DFT results

rigid-ion Morse (force field) run on SnSiO4 in Cmmm finished: volume per atom = 10 Å³ per atom